{"compound": "a-InZnO (In:Zn = 5:1)", "system": "O atom (bonded to 4 In; 3.99 Å from the defect) at interstitial H (charge +1; as a hydroxyl; nearest metals In at 2.6 Å, In at 2.7 Å, In at 2.7 Å, In at 2.8 Å and In at 2.8 Å)", "method": "r2SCAN meta-GGA", "remark": "such values missed their lab check; a learned potential made the glass", "quadrupole coupling C_Q of ¹⁷O [MHz]": 4.48, "field-gradient asymmetry η": 0.21}
{"compound": "amorphous In-Ga-Zn oxide (In:Ga:Zn = 1:4:1)", "system": "O atom (bonded to 1 In, 1 Ga and 1 Zn at 1.84 to 2.08 Å), defect-free, quenched sample 6", "method": "r2SCAN meta-GGA", "remark": "such values missed their lab check; a learned potential made the glass", "quadrupole coupling C_Q of ¹⁷O [MHz]": 4.64, "field-gradient asymmetry η": 0.69}